| formula | space group | system | method | theoretical band gap [eV] |
|---|---|---|---|---|
| Ti2TaMoC3 | P-1 | P-1 order with 80% unlike pairs | hybrid DFT (HSE06) | 0.00 |